formula, symmetry, method, maximum thickness-shear-mode (TSM) coupling coefficient k² [%], "highest transverse thin-film piezoelectric coefficient e31,f [C/m²]", max. energy harvesting FoM [GPa]
orthorhombic Cs2Te3, "Cmc21, no. 36", r2SCAN+rVV10 and r2SCAN, 7.9, 0.25, 0.66
distorted infinite-layer FeCaO2, -, r2SCAN+U and HSE06, 9.3, 0.83, 6.0
monoclinic Cu2GeO3, "Cc, no. 9", r2SCAN meta-GGA, 5.4, 0.59, 3.5
monoclinic LaCsP4O12, "P21, no. 4", r2SCAN meta-GGA, 0.7, 0.16, 0.46
cubic InCo4CuSe8, "F-43m, no. 216", r2SCAN meta-GGA, 0.5, 0.21, 0.28
orthorhombic ordered Cd0.5Zn0.5O, "Pmn21, no. 31", r2SCAN meta-GGA, 18.8, 1.28, 14.8
tetragonal NaMg4As3O12, "I-42d, no. 122", r2SCAN meta-GGA, 0.6, 0.17, 0.41
tetragonal Ga4MnZnSe8, "P-4, no. 81", r2SCAN+rVV10 and HSE06, 0.3, 0.11, 0.14
tetragonal CdTl2GeTe4, "I-42m, no. 121", r2SCAN+rVV10 and r2SCAN, 5.0, 0.50, 0.94
Li2Si2O5, Ccc2, r2SCAN meta-GGA, 7.3, 0.55, 6.2
trigonal IrRuSrO6, "P312, no. 149", r2SCAN and HSE06, 1.1, 0.48, 1.4
orthorhombic InMg2PN4, "Pmn21, no. 31", r2SCAN meta-GGA, 7.5, 1.02, 11.2
CdSnAsP, Cc, r2SCAN+rVV10 and r2SCAN, 0.2, 0.13, 0.1
HgCd4S5, R3m, r2SCAN+rVV10 and r2SCAN, 7.3, 0.51, 2.5
hexagonal CdK6O4, "P63mc, no. 186", r2SCAN meta-GGA, 1.5, 0.19, 0.48
orthorhombic Ba3Pb2B3O9Cl, "C2221, no. 20", r2SCAN meta-GGA, 0.5, 0.17, 0.25
monoclinic Ga2Mg2BaN4, "Cm, no. 8", r2SCAN meta-GGA, 0.9, 0.55, 2.1
Y3AlO6, Cmc21, r2SCAN meta-GGA, 1.5, 0.46, 1.8
orthorhombic NiSrC2, "Amm2, no. 38", r2SCAN meta-GGA, 0.7, 0.73, 3.4
tetragonal AlFeCoO4, "P4122, no. 91", r2SCAN+U and HSE06, 0.0, 0.02, 0
half-Heusler ZnLiP, -, r2SCAN meta-GGA, 5.3, 0.66, 3.4
rhombohedral ordered Ba0.5Sr0.5Te0.5S0.5, "R3m, no. 160", r2SCAN+rVV10 and r2SCAN, 0.3, 0.09, 0.08
monoclinic MnP4O12, "P21, no. 4", r2SCAN+U and HSE06, 0.7, 0.11, 0.25
rhombohedral ScNi2AsO6, "R3, no. 146", r2SCAN+U and HSE06, 4.5, 0.60, 3.1
orthorhombic ordered Hg0.5Zn0.5Te, "Pmc21, no. 26", r2SCAN+rVV10 and r2SCAN, 0.2, 0.14, 0.15
BaAg2SnSe2S2, C2, r2SCAN+rVV10 and r2SCAN, 1.2, 0.26, 0.53
hexagonal Eu4OCl6, "P63mc, no. 186", r2SCAN+rVV10 and HSE06, 1.3, 0.18, 0.44
monoclinic AlAs3O9, "Cc, no. 9", r2SCAN meta-GGA, 0.6, 0.16, 0.45
rhombohedral InFe2BiO6, "R3, no. 146", r2SCAN+U and HSE06, 2.4, 0.31, 0.37
triclinic MoSr2O5, "P1, no. 1", r2SCAN meta-GGA, 1.6, 0.20, 0.48
orthorhombic HIO3, "P212121, no. 19", r2SCAN+rVV10 and r2SCAN, 20.2, 0.72, 6.1
monoclinic CrLaSbO6, "Cc, no. 9", r2SCAN+U and HSE06, 1.3, 0.36, 0.89